| Crystal | Space group | System | expt. | Method | Result |
|---|---|---|---|---|---|
| BaCuBiS3 | P2_1/m, #11 | - | - | N12-SX | calculated minimum direct energy gap 1.905 eV |
| Cs2Rb2KCuSb2 | R-3m, #166 | - | - | LDA | calculated minimum direct energy gap 0.613 eV |
| Ba4SnCl10 | I4/m, #87 | - | - | GGA-PBEsol | calculated minimum direct energy gap 4.022 eV |
| Be2Sn2P3As | C2, #5 | - | - | HSE06 | calculated minimum direct energy gap 1.624 eV; hole effective mass m_h* harmonically averaged over directions 0.241 m₀ |
| SnSSe | C2/m | - | - | HSE06+D3(BJ) | calculated minimum direct energy gap 1.852 eV |
| K4CuAgSbBi | Cm | +1% uniaxial strain along [001] | - | ωB97X | calculated minimum direct energy gap 5.597 eV |
| NaCaPbNbO6 | F-43m | - | - | DD-RSH-CAM | calculated minimum direct energy gap 4.686 eV |
| Y3TaO7 | Cmcm | - | - | evGW0@r2SCAN | calculated minimum direct energy gap 5.903 eV |
| Ga2GeO5 | Cmcm, #63 | - | - | r2SCAN+D3(BJ) | calculated minimum direct energy gap 3.512 eV |
| InAl3AsPSb2 | I2_12_12_1, #24 | constrained to the InGa3AsPSb2 lattice | - | HSE12s | calculated minimum direct energy gap 1.699 eV |
| K4TlInCl6 | C2/m, #12 | (010) biaxial strain, ε = +1.5% | - | HSE06 | calculated minimum direct energy gap 4.378 eV; energy difference ΔE with respect to the unstrained lattice 1.328 meV/atom; average of the two in-plane principal stresses (tension taken as positive) 0.425 GPa |
| C2H4S2 | Pna21 | - | - | r2SCAN+D4 | calculated minimum direct energy gap 2.373 eV |
| PtZrSnSe6 | P312, #149 | constrained to the HfZrSnSe6 lattice | - | r2SCAN+rVV10 | calculated minimum direct energy gap 0.968 eV |
| Cd3MgS2Te2 | Pm | - | - | HSE06 | calculated minimum direct energy gap 1.190 eV |
| SbAlCl6 | C2/m, #12 | - | - | GW (G0W0@r2SCAN) | calculated minimum direct energy gap 6.137 eV |
| La2SnBr2 | R-3m, #166 | - | - | DD-r2SCANH | calculated minimum direct energy gap 0.994 eV |
| Cd3HgSe4 | R3m | - | - | GW (G0W0@r2SCAN) | calculated minimum direct energy gap 0.802 eV |
| RbNiO6I | P312, #149 | P = 6 GPa | - | HSE06 | calculated minimum direct energy gap 3.354 eV |
| C2H8FN4O4P | Cc, #9 | -1.6% [001] uniaxial strain | - | HSE06+D3 | calculated minimum direct energy gap 6.694 eV; energy difference ΔE with respect to the unstrained lattice 0.293 meV/atom; σ (uniaxial, tension positive) -0.272 GPa |
| Li2WS4 | I-42m, #121 | - | - | rev-vdW-DF2 | calculated minimum direct energy gap 2.054 eV |
| wurtzite indium monoantimonide | P6_3mc, #186 | +2.4% [0001] uniaxial strain | unstrained InSb (zincblende, F-43m): band gap = 0.18 eV (298 K) | HSE06 | calculated minimum direct energy gap 0.192 eV |
| CsO2I | C2/c, #15 | - | - | HSE06 | calculated minimum direct energy gap 3.104 eV; median optical excitation energy 8.963 eV |
| LiCN | Pnma | +1.2% shear strain between [001] and [010] | - | r2SCAN0 | calculated minimum direct energy gap 8.449 eV |
| Cs5KAs2 | P-6m2 | - | - | HSE06 | calculated minimum direct energy gap 0.679 eV |